DFT results

r2SCAN+SOC gives negative charge carriers (e⁻) in ZrCaGe2O7 (C2) a S (900 K, doping 1e+18 cm⁻³) of -562 μV/K, a S (900 K, doping 1e+19 cm⁻³) of -366 μV/K, a S (900 K, doping 1e+20 cm⁻³) of -184 μV/K and a S (900 K, doping 1e+21 cm⁻³) of -80 μV/K.
HSE06+SOC gives hole transport in magnesium germanium diphosphide (MgGeP2) (P-4m2) a S (900 K, doping 1e+18 cm⁻³) of 567 μV/K, a S (900 K, doping 1e+19 cm⁻³) of 570 μV/K, a S (900 K, doping 1e+20 cm⁻³) of 375 μV/K and a S (900 K, doping 1e+21 cm⁻³) of 184 μV/K.
r2SCAN+SOC predicts that negative charge carriers (e⁻) in AlIn7As8 (F-43m) (remark: The undoped crystal's own electrons and holes change the coefficient by 10 μV/K or more up to 10¹⁸ per cm³ at 900 K, and the second set's often at heavier doping and lower temperature too. Those values hang on the gap, and on giving electrons and holes the same relaxation time. r2SCAN usually makes a gap too narrow. HSE06 gives these bands a gap of 0.63 eV) has a S (900 K, doping 1e+18 cm⁻³) of -159 μV/K and a S (900 K, doping 1e+19 cm⁻³) of -105 μV/K.
HSE06+SOC gives electrons in rock-salt RbH (Fm-3m) a S (900 K, doping 1e+18 cm⁻³) of -664 μV/K, a S (900 K, doping 1e+19 cm⁻³) of -466 μV/K, a S (900 K, doping 1e+20 cm⁻³) of -272 μV/K and a S (900 K, doping 1e+21 cm⁻³) of -106 μV/K.
r2SCAN+SOC predicts that negative charge carriers (e⁻) in In2CuAgTe2Se2 (C2) (remark: The undoped crystal's own electrons and holes change the coefficient by 10 μV/K or more up to 10¹⁸ per cm³ at 600 K and up to 10¹⁹ at 900 K, and the second set's often at heavier doping and lower temperature too. Those values hang on the gap, and on giving electrons and holes the same relaxation time. r2SCAN usually makes a gap too narrow. HSE06 gives these bands a gap of 0.65 eV) has a S (900 K, doping 1e+18 cm⁻³) of -105 μV/K and a S (900 K, doping 1e+19 cm⁻³) of -123 μV/K.
r2SCAN+SOC gives hole transport in CuLaSe2 (P21/c) a S (900 K, doping 1e+18 cm⁻³) of 614 μV/K, a S (900 K, doping 1e+19 cm⁻³) of 422 μV/K, a S (900 K, doping 1e+20 cm⁻³) of 240 μV/K and a S (900 K, doping 1e+21 cm⁻³) of 112 μV/K.
HSE06+SOC gives negative charge carriers (e⁻) in zinc tantalate (ZnTa2O6) (Imm2) a S (900 K, doping 1e+18 cm⁻³) of -740 μV/K, a S (900 K, doping 1e+19 cm⁻³) of -542 μV/K, a S (900 K, doping 1e+20 cm⁻³) of -344 μV/K and a S (900 K, doping 1e+21 cm⁻³) of -152 μV/K.
r2SCAN+SOC predicts that hole transport in SrNaAs (P-62m) has a S (900 K, doping 1e+18 cm⁻³) of 683 μV/K, a S (900 K, doping 1e+19 cm⁻³) of 486 μV/K, a S (900 K, doping 1e+20 cm⁻³) of 300 μV/K and a S (900 K, doping 1e+21 cm⁻³) of 167 μV/K.
HSE06+SOC predicts that negative charge carriers (e⁻) in wurtzite aluminium antimonide has a S (900 K, doping 1e+18 cm⁻³) of -728 μV/K, a S (900 K, doping 1e+19 cm⁻³) of -530 μV/K, a S (900 K, doping 1e+20 cm⁻³) of -333 μV/K and a S (900 K, doping 1e+21 cm⁻³) of -145 μV/K.
r2SCAN+SOC gives electrons in ScInS3 (Cmc21) a S (900 K, doping 1e+18 cm⁻³) of -770 μV/K, a S (900 K, doping 1e+19 cm⁻³) of -571 μV/K, a S (900 K, doping 1e+20 cm⁻³) of -373 μV/K and a S (900 K, doping 1e+21 cm⁻³) of -177 μV/K.
r2SCAN+SOC gives negative charge carriers (e⁻) in silver plumbite (Ag2PbO2) (C2/c) a S (900 K, doping 1e+18 cm⁻³) of -580 μV/K, a S (900 K, doping 1e+19 cm⁻³) of -383 μV/K, a S (900 K, doping 1e+20 cm⁻³) of -200 μV/K and a S (900 K, doping 1e+21 cm⁻³) of -99 μV/K.
r2SCAN+SOC predicts that negative charge carriers (e⁻) in α-dizirconium oxide phosphate (C2/m) has a S (900 K, doping 1e+18 cm⁻³) of -753 μV/K, a S (900 K, doping 1e+19 cm⁻³) of -554 μV/K, a S (900 K, doping 1e+20 cm⁻³) of -356 μV/K and a S (900 K, doping 1e+21 cm⁻³) of -164 μV/K.